{"compound": "orthorhombic NiSi", "space_group": "Pnma, no. 62", "system": "germanium impurity atoms dissolved, rich conditions defined by equilibrium with the elemental solids or by vacancy formation energies falling to zero, other intermetallic or compound phases disregarded", "method": "optB86b-vdW on r²SCAN geometries", "remark": "not checked against measurements", "activation energy for interstitial diffusion at equilibrium under Ni-rich conditions, referenced to the most stable site [eV]": 5.40, "activation energy for interstitial diffusion at equilibrium under Si-rich conditions, referenced to the most stable site [eV]": 4.42}
{"compound": "reaction Pt(MeCp)(CH3)3* → Pt(MeCp)(CH3)2* + CH3* on Si-terminated PtSi(011) (axes b < a < c) precovered with 3.8 N(CH3)2 per nm²", "system": "supercell area of 1.58 nm²", "method": "RPBE//rev-vdW-DF2", "remark": "it binds differently on the clean surface", "ΔE_TS relative to the clean surface (gas-phase reference for both) [eV]": 1.22}
{"compound": "the reaction Cu(hfac)(vtms)(g) + 3 [Al(CH3)2Cl]2(g) → CuAl2(s) + Al(hfac)(CH3)2(g) + 3 Al(CH3)Cl2(g) + vtms(g) + 7/3 CH3CCH(g) + 35/6 H2(g)", "system": "hfac: hexafluoroacetylacetonate, vtms: vinyltrimethylsilane, SiC5H12", "method": "rev-vdW-DF2", "remark": "this method missed its lab check, putting depositions too far uphill", "ΔE_elec of reaction [eV]": 8.54, "ΔG_rxn (200 °C, each gas at 1 bar) [eV]": 1.52, "ΔG_rxn (300 °C, each gas at 1 bar) [eV]": 0.31, "ΔG_rxn (400 °C, each gas at 1 bar) [eV]": -0.90}
{"compound": "Cu2O(100) model of the Cu native oxide, with 5.6 bridging OH sites per nm²", "system": "reaction O-H* + Hf(NMe2)4 → O-Hf(NMe2)3* + HNMe2 (Hf(NMe2)4 = tetrakis(dimethylamido)hafnium) at a full inhibitor layer of butylphosphonic acid (bound by BuPO3H2 + OH* → PC4H10O3* + H2O; 5.6 per nm²), less one molecule per cell,, surface cell area 1.43 nm²", "method": "optB88-vdW//r²SCAN+rVV10", "remark": "not checked against measurements; a surface atom is drawn up, over an unknown barrier; from a constrained structure, not a true saddle; the reference layer relaxed to a lower form", "TS energy relative to separated reactants [eV]": 6.58, "activation energy E_a referenced to the adsorbed state [eV]": 7.58}
{"compound": "Sr-doped, O-deficient tetragonal Hf0.5Zr0.5O2 (P42/nmc) with Sr on 3.12% of cation sites and compensating vacancies on 1.56% of O sites", "system": "ε_xx = ε_yy = -1% referred to the polar phase's (001) plane, this phase's own lowest-energy orientation, one SQS realization, Zr16Hf15SrO63", "method": "LDA", "remark": "not checked against measurements", "mean high-frequency relative permittivity": 5.34}
{"compound": "C2H2 adsorbed on Rh(111) already carrying 11.9 O adatoms per square nanometre", "system": "supercell area of 1.01 nm²", "method": "rev-vdW-DF2", "remark": "the layer rearranges into a higher form than its reference, and a lower one may exist", "nearest surface Rh distance from adsorbate C [Å]": 2.02, "intramolecular C–H bond length of the adsorbed species [Å]": 1.09, "carbon–carbon bond length in the adsorbate [Å]": 1.38}
{"compound": "hydroxylated α-Al2O3(0001) slab carrying 15.3 bridging OH groups per square nanometer of surface", "system": "C atom (in C4H13N2Si; bonded to 3 H and N; one of 4 alike) of the adsorbed product of the step O-H* + SiH(NMe2)3 → O-SiH(NMe2)2* + HNMe2, adsorbed at a surface density of 0.73 × 10¹⁴ per cm²", "method": "r²SCAN ΔSCF on r²SCAN+rVV10 geometries", "remark": "not checked against measurements; the product may have lower forms", "E_B(C 1s) − E_B(C 1s, C bonded to 3 H and N in gas-phase SiH(NMe2)3) [eV]": -0.80, "initial-state contribution to the C 1s core-level shift relative to C bonded to 3 H and N in gas-phase SiH(NMe2)3 [eV]": -0.04, "final-state (screening) part of the C 1s shift (relative to C bonded to 3 H and N in gaseous SiH(NMe2)3) [eV]": -0.76}
{"compound": "the gas-phase abstraction Ru(C6H6)(chd) + OH → Ru(cyclo[CH2CHCHCHCHCH])(C6H6) + H2O", "system": "chd: 1,3-cyclohexadiene", "method": "transition-state theory with Eckart tunneling on r²SCAN-D4//ωB97X-D3(BJ)", "remark": "not checked against measurements; in ωB97M-V at 300 °C it's limited by collisions, so only an upper bound; part of the path wasn't followed, so the barrier may be higher; overstated, as the saddle lies below the reactants", "base-10 logarithm of the limiting high-pressure rate constant k_∞ in cm³ molecule⁻¹ s⁻¹ at 100 °C": -9.3, "base-10 logarithm of the limiting high-pressure rate constant k_∞ in cm³ molecule⁻¹ s⁻¹ at 200 °C": -9.2, "base-10 logarithm of the limiting high-pressure rate constant k_∞ in cm³ molecule⁻¹ s⁻¹ at 300 °C": -9.2, "base-10 logarithm of the limiting high-pressure rate constant k_∞ in cm³ molecule⁻¹ s⁻¹ at 400 °C": -9.1}
{"compound": "aqueous [CrO4]²⁻", "system": "tetrahedral, singlet", "method": "ωB97M-V/SMD//B3LYP-D4 with 12 explicit outer waters", "average net IAO charge on all outer waters combined [e]": -0.49}
{"compound": "pair of nitrogen atoms replacing neighboring selenium atoms on opposite faces of a free-standing 2H-phase WSe2 monolayer", "method": "r²SCAN+rVV10", "remark": "such values missed their lab check", "charge-state transition level (0/-1) referenced to the VBM [eV]": 1.00, "charge-state transition level (0/-1) under the CBM [eV]": 0.71, "ε(0/-1) − E_vac [eV]": -4.35, "charge-state transition level (-1/-2) referenced to the VBM [eV]": 1.50, "charge-state transition level (-1/-2) under the CBM [eV]": 0.20, "ε(-1/-2) − E_vac [eV]": -3.84}
{"compound": "shorted metal-ferroelectric-metal structure of Pca2_1 Hf0.5Zr0.5O2(001) with W(110) as top and bottom electrodes", "system": "8 cation layers thick, ordered alloy, bcc W strained to match the film, abrupt interfaces, single domain, polarization relative to cubic fluorite, 1/2 extra N per outermost cation at the top interface, P pointing toward that interface", "method": "TASK on r²SCAN+rVV10 geometries", "remark": "not checked against measurements", "electric field across the film thickness (negative when opposing the polarisation) [MV/cm]": 1.6}
{"compound": "SiF2_ads on molybdenum (111)", "method": "rev-vdW-DF2", "nearest surface Mo distance from adsorbate F [Å]": 2.28, "nearest surface Mo distance from adsorbate Si [Å]": 2.52, "intramolecular F–Si bond length of the adsorbed species [Å]": 1.75}
{"compound": "gas-phase reaction TaF5(NMe3) → TaF5 + NMe3", "method": "a collision-limit estimate on ωB97M-V//PBE0-D3(BJ)", "remark": "not checked against measurements", "log10 of the upper limit to the high-pressure-limit rate constant (s⁻¹) at 200 °C": 2.5, "log10 of the upper limit to the high-pressure-limit rate constant (s⁻¹) at 300 °C": 5.1, "log10 of the upper limit to the high-pressure-limit rate constant (s⁻¹) at 400 °C": 7.0}
{"compound": "transition state in the aqueous cleavage of the Ge-Si bond of GeH2(SiH3)-SiH3 (a cluster model of SiGe) by HF", "system": "3 further explicit waters, etchant at 1 mol/L, direct path with no adduct; at this point: Ge-F forms, Ge-O forms, Ge-Si breaks and H transfer", "method": "ωB97M-V/SMD//B3LYP-D4", "bond order (Wiberg) of the Ge–Si linkage to the departing fragment": 0.15, "intrinsic atomic orbital (IAO) charge on the Ge center [e]": 0.66, "leaving-silicon IAO charge [e]": -0.08, "Ge-F WBO (bond being formed)": 0.53}
{"compound": "pair of neutral K and Ag atoms in vacuum", "system": "lowest-energy state found, μ > 0 for Ag(δ+) polarity", "method": "scalar-relativistic r²SCAN", "dipole moment with the atoms 0.6 Å apart [D]": -3.87, "dipole moment with the atoms 0.7 Å apart [D]": 0.20, "dipole moment with the atoms 0.8 Å apart [D]": 0.09, "dipole moment with the atoms 0.9 Å apart [D]": -1.10, "dipole moment with the atoms 1 Å apart [D]": -2.33, "dipole moment with the atoms 1.1 Å apart [D]": -3.44}
{"compound": "HfO2(-111) (monoclinic, hydroxylated, terminal OH 2.3/nm², bridging OH 2.3/nm²)", "system": "band of the O-H stretch of hydrogen-bonded OH bonded to two Hf (one mode per cell) at the reacting site after the step OH* + EtSH → SEt* + H2O, 1.3 nm² surface cell", "method": "GGA-PBEsol", "remark": "such values missed their lab check in r2SCAN+rVV10; the product may have lower forms", "harmonic frequency [cm-1]": 2829}